Calculated properties

1. monoclinic HfSSe [C2/m, No. 12], freestanding sheet, N = 5 layers: mTASK electron affinity χ 4.61 eV
2. monoclinic InHBr(001) [C2/m, No. 12], film thickness 4.5 Å: HSE06 electron affinity χ 2.30 eV
3. orthorhombic boron monoselenide [Fmm2, No. 42], freestanding sheet, 1-layer: revTPSS electron affinity χ 3.01 eV
4. KCaSbI6 [P312], (11-20) surface, 11.8 Å film: HSE06 electron affinity χ 4.01 eV
5. orthorhombic LaCuS₂(100) [Pnma, No. 62], film thickness 14.3 Å: HSE06 electron affinity χ 3.00 eV
6. tetragonal AlBAs₂(100) [P4̄m2, No. 115], film thickness 16.4 Å: HSE06 electron affinity χ 4.33 eV
7. trigonal SrAl₂Ge₂O₈(101̄1) [P3̄, No. 147], film thickness 11.9 Å: sX-LDA electron affinity χ 3.86 eV
8. orthorhombic lithium orthoniobate(010) [Pmn2₁, No. 31], film thickness 11.2 Å: mBEEF electron affinity χ 1.14 eV
9. tetragonal Ba₂Y₂Ge₂O(100) [I4/mmm, No. 139], film thickness 4.6 Å: r2SCAN electron affinity χ 1.91 eV
10. monoclinic Y₂ScIn₃Se₆(010) [C2/m, No. 12], film thickness 18.0 Å: r2SCAN electron affinity χ 2.97 eV
11. MgCdSSe [Pmn21], (110) surface, 10.8 Å film: r²SCAN+D3(BJ) electron affinity χ 3.77 eV
12. monoclinic Ga₃AlAs₂Sb₂(010) [Cm, No. 8], film thickness 8.4 Å: r2SCAN electron affinity χ 3.93 eV